Simulation summary

Crystal; Space group; Method; Remark; Volume [Å³/atom]
Sr₂IrBiO₆; P1̄, No. 2; PBEsol; not the ground state; 14.1